Calculated properties

According to r2SCAN on r2SCAN+rVV10 geometries, reacted InMe3 (split into C2H6In (on F and O) and CH3 (on Zn)) on fluorinated wurtzite ZnO(10-10), with 11.9 F per nm² (coverage 0.75 per nm²) (remark: the surface is metastable, as it has a lower form; other products may be lower) has a vacuum-level shift upon adsorption (vs. the adsorbate-free surface) of -0.89 eV.
According to DD-PBE0 on HSE06 geometries, a C_O-W_Hf pair in HZO (HfZrO4) (Pc) (polar orthorhombic phase, Hf and Zr in alternate (001) planes, charge -1, spin 1/2, on the O site with 1 Hf and 2 Zr at a mean 2.11 Å, about C1 symmetry, nucleus: Zr with 6 O at 2.10 to 2.28 Å and 1 C at 2.15 Å, 3.53 Å from the atom with the most spin) has a net unpaired spin inside the atomic Voronoi polyhedron of -0.007 electrons.
At the rev-vdW-DF2 level, the band of the bend of OH bonded to two Al (the 2nd highest in wavenumber of 3 such; one mode per cell) at the reacting site after the step O-H* + O-Hf(OH)3* → (O)2Hf(OH)2* + H2O (earlier: HfCl4 binds at O-H and loses Cl as HCl, then H2O replaces the grafted group's Cl with OH, releasing HCl (three times)) on hydroxylated α-Al2O3(0001) (15.3 bridging OH/nm²) (cell covering 1.4 square nanometres) (remark: such values missed their lab check in r2SCAN+rVV10; the product may have lower forms) shows a harmonic frequency of 924 cm^-1.
At the DFT (r2SCAN) level, a Nb_Zr-H_i pair in monoclinic zirconia (P21/c) (charge +1, C1 symmetry, local vibrational mode: the 2nd highest of 2, a bend or wag of H across its bond to O) shows a harmonic vibrational frequency of 952 cm^-1 and a harmonic wavenumber after ¹⁶O → ¹⁸O isotopic substitution of one oxygen atom 0.98 Å from the defect's hydrogen of 950 cm^-1.
At the r2SCAN+rVV10 level, the ligand transfer F* + BCl3 → Cl* + BFCl2, which hands Cl to a top Ba atom (originally bonded to 7 F) on BaF2(111) facet (simulation cell with a 1.48 nm² cross-section parallel to the surface) (remark: this method missed its lab check on barriers; a lower path may exist; a more strongly bound state lies off this path; the saddle may be that of another motion) shows an effective activation energy Ea,eff (largest uphill climb from any state to a later one, desorption included) of 0.81 eV.
According to DFT-PBEsol, a single cobalt adatom on Mo(110) whose surface layer is a quarter Pb (remark: the same calculation in r2SCAN+rVV10 missed its lab check on metal adatoms; the adatom is metastable, as it's lower once it enters or rearranges the surface; the added element's arrangement is assumed) has an adatom binding energy relative to the free atom (negative = bound) of -4.659 eV.
At the PBEsol on HSE06 geometries level, a Co_Al center in aluminum nitride (AlN) (charge 0, spin 2, about Cs symmetry, nucleus: Al with 4 N at 1.88 to 1.90 Å, 3.09 Å from the atom with the most spin) (remark: not a gapped ground state in this method; the isotropic part lacks core polarization) shows an isotropic ²⁷Al HFCC of 1.54 MHz and a b(²⁷Al) = (A∥ − A_iso)/2 of 0.78 MHz.
According to hybrid DFT (HSE06), a Mg_In-Si_In pair in c-indium oxide (charge +1, spin 1/2, on the In site with 6 O at a mean 2.18 Å and the In site with 6 O at a mean 2.19 Å, about C1 symmetry, nucleus: In with 6 O at 2.12 to 2.29 Å, 2.24 Å from the atom with the most spin) (remark: a lower, rearranged state exists) has an e²Qq/h of ¹¹⁵In of 165 MHz, an asymmetry of the EFG tensor of 0.55, a net unpaired spin inside the atomic Voronoi polyhedron of -0.005 electrons, a Ns↑ − Ns↓ in the atom's PAW sphere of -0.003 electrons and a net p-electron spin within the atom's projector augmented-wave sphere of -0.005 electrons.